disilicon dinitride oxide in No. 36, cobalt-on-silicon substitution, charge 0, spin 5/2, about C1 symmetry, nucleus: Si with 1 O at 1.60 Å and 3 N at 1.72 to 1.73 Å, 3.21 Å from the atom with the most spin by HSE -> spin density integrated over the atom's Voronoi cell 0.013 electrons, net s-electron spin within the atom's projector augmented-wave sphere 0.002 electrons, net p-electron spin within the atom's projector augmented-wave sphere 0.006 electrons, d contribution to the site's PAW-sphere spin magnetisation 0.007 electrons